r2SCAN+rVV10 run on VNiAgO4 (Pnma, orthorhombic) finished: bulk modulus = 129 GPa
DFT-r2SCAN run on Be15Al4O21 (Cm) finished: bulk modulus = 213 GPa
DFT-r2SCAN run on Cu2C3S3 (P-1) finished: bulk modulus = 62 GPa
r2SCAN+rVV10 run on CdN2H6Cl2 (C2/m, monoclinic) finished: bulk modulus = 25 GPa
DFT-r2SCAN run on Ni8Y3Ge8 (P4/mmm, tetragonal) finished: bulk modulus = 133 GPa
r2SCAN+rVV10 run on Ge3Si (P3m1) finished: bulk modulus = 80 GPa
DFT-r2SCAN run on TaUN3 (Pnma, orthorhombic) finished: bulk modulus = 238 GPa
r2SCAN+rVV10 run on RbSbO3 (Pn-3, cubic) finished: bulk modulus = 97 GPa